[HSE06 hybrid DFT] Zn6AuPdIr4 (space group I4/mmm): mean density of states in a window of roughly ±0.4 eV centred on E_F = 0.280 states/eV per atom